DFT results

otherwise H-terminated Si(001)-(2×1), reaction SiH2Cl* → SiH* + HCl(g) (elimination from an adsorbed fragment; the group's Cl leaves with one of its own H atoms) at the two atoms of one dimer (Si-SiH2Cl and Si-H), 2.36 nm² slab cell by rev-vdW-DF2//r2SCAN+rVV10 (remark: not checked against measurements) → activation barrier (from the start of the path) 2.66 eV, reverse barrier (from the adsorbed products) 0.23 eV
non-crystalline SiO<sub>2</sub> with 4.1 surface OH groups per square nanometer, reaction O-H* + PH3 → O-PH2* + H2, lateral cell area: 1.45 nm² by rev-vdW-DF2//r2SCAN+rVV10 (remark: r2SCAN+rVV10 missed its lab check on barriers; one patch of a glass that a learned potential made; the slab has a lower form) → activation barrier (from the adsorbed state) 2.85 eV, transition-state energy (relative to the separated reactants) 2.38 eV
otherwise H-terminated Ge(001)-(2×1), reaction SiHCl3(g) → SiHCl2* + Cl* (dissociative adsorption; SiHCl2 goes to the Ge atom and Cl to the Si atom) at the two atoms of one dimer (bare Ge and bare Si), 2.56 nm² slab cell by HSE06-D3(BJ)//r2SCAN+rVV10 (remark: r2SCAN+rVV10 missed its lab check on barriers) → activation barrier (from the adsorbed state) 0.34 eV, transition-state energy (relative to the separated reactants) -0.30 eV, reverse barrier 2.04 eV, overall barrier (largest rise from any state to a later one) 0.34 eV